Ti substituting for Sc at the Σ5 (310)[001] symmetric tilt grain boundary in L12 Al3Sc, substituting for Sc 3.7 Å from the boundary plane, one solute atom per 1.06 nm²
functional: r²SCAN
remark: not checked against measurements
segregation energy relative to a substitutional site in bulk Al3Sc (negative = favorable segregation): -0.25 eV